Simulation summary

Calculations on As substituting for S (site 2 of 3) in wurtzite-stannite Cu2CdGeS4 (space group Pmn21) (1 in 16) with r2SCAN yield a calculated largest spacing between adjacent energy levels near the Fermi level of 0.683 eV and a calculated energy separation between the highest filled and lowest empty states of 0.000 eV. Experimentally, undoped Cu2CdGeS4 (orthorhombic, Pmn21) has a band gap of 2.05 eV.

Calculations on AlB3N4 (space group P-43m) with MN15 yield a calculated largest spacing between adjacent energy levels near the Fermi level of 6.620 eV and a calculated energy separation between the highest filled and lowest empty states of 6.620 eV.

Calculations on an Ir-for-Co substitution (Ir_Co) in cubic TaCoGe (space group F-43m) (1/8 substitution) with HSE06 yield a calculated largest spacing between adjacent energy levels near the Fermi level of 1.468 eV and a calculated energy separation between the highest filled and lowest empty states of 1.468 eV.

With HISS, we obtain for a neutral Al vacancy defect (Vac_Al) in monoclinic AlB6N7 (space group C2) (56 atoms per supercell) a calculated largest spacing between adjacent energy levels near the Fermi level of 2.939 eV, a calculated energy separation between the highest filled and lowest empty states of 2.365 eV, a total spin moment per cell of 3 Bohr magnetons and a maximum spin magnetic moment on a single atom of 0.483 Bohr magnetons.

Calculations on a Ta-for-Nb substitution (Ta_Nb) in cubic LiNbCoAl (space group F-43m) (1/16 substitution) with DD-RSH-CAM yield a calculated largest spacing between adjacent energy levels near the Fermi level of 0.550 eV and a calculated energy separation between the highest filled and lowest empty states of 0.550 eV.

With HSE06, we obtain for tetragonal BaAl2Te4 (space group P4/nbm) a calculated largest spacing between adjacent energy levels near the Fermi level of 2.330 eV and a calculated energy separation between the highest filled and lowest empty states of 2.330 eV.

With PBEsol, we obtain for a S-for-Te substitution (S_Te) in rhombohedral LaTlSeTe (space group R3m) (dopant: S, 14.3%) a calculated largest spacing between adjacent energy levels near the Fermi level of 1.250 eV and a calculated energy separation between the highest filled and lowest empty states of 1.250 eV.

With r2SCAN, we obtain for a Mg-for-Zr substitution (Mg_Zr) (8-fold site) in tetragonal Zr3GeO8 (space group I-42m) (1/6 substitution) a calculated largest spacing between adjacent energy levels near the Fermi level of 4.279 eV and a calculated energy separation between the highest filled and lowest empty states of 0.000 eV.

Calculations on a neutral Al vacancy defect (Vac_Al) (site 1 of 3) in monoclinic In2Al3BAs6 (space group Cm) (36 atoms per supercell) with PBEsol yield a calculated largest spacing between adjacent energy levels near the Fermi level of 0.294 eV and a calculated energy separation between the highest filled and lowest empty states of 0.000 eV.

Calculations on tetragonal Na2TlPO4 (space group I-42m) with DD-RSH-CAM yield a calculated largest spacing between adjacent energy levels near the Fermi level of 6.366 eV and a calculated energy separation between the highest filled and lowest empty states of 6.366 eV.

Calculations on tetragonal NaAlSe2 (space group I-42d) with r²SCAN-L yield a calculated largest spacing between adjacent energy levels near the Fermi level of 3.136 eV and a calculated energy separation between the highest filled and lowest empty states of 3.136 eV.

With DD-PBE0, we obtain for YAgS2 (space group P-421m) a calculated largest spacing between adjacent energy levels near the Fermi level of 2.209 eV and a calculated energy separation between the highest filled and lowest empty states of 2.209 eV.